At the WC level, an isolated sheet of ordered SnS0.5Se0.5 (+0.75% biaxial strain in its plane) shows an E_vac − E_CBM of 3.4 eV.
According to SCAN+rVV10, a sheet of GeBiSbSe4 (remark: doubtful) has an E_vac − E_CBM of 5.7 eV.